At the LAK + defect scattering theory level, Ga_Ti in TiSi2 (Fddd, No. 70) (a < b < c) (remark: not checked against measurements) shows a Δρ0,avg/c in the dilute limit of 32.0 μΩ cm per at.%.